cubic RuTi (Pm-3m, No. 221), Ge diffusion via vacancies, Ti-site substitutional–vacancy pair, vacancy also on the Ti site / RPBE on r2SCAN geometries (remark: not checked against measurements; an upper bound; activation energies built on it missed their lab check) / migration barrier (in all three dimensions) 2.51 eV / top of the highest hop in which the guest moves (above the lowest guest-vacancy pair) 1.70 eV